| formula | space group | method | calculated energy difference ΔE (absorption onset minus band gap) [eV] | direct absorption edge (α = 10 μm⁻¹) [eV] | optical absorption coefficient for vertical transitions at a wavelength of 589 nm [per μm] | limiting efficiency of a 0.5-micrometre-thick solar cell based on the direct absorption spectrum [%] |
|---|---|---|---|---|---|---|
| AuBr6Ce | C2/m | r2SCAN+rVV10 shifted to the HSE06 gap | 0.20 | 1.18 | 0.59 | 23.0 |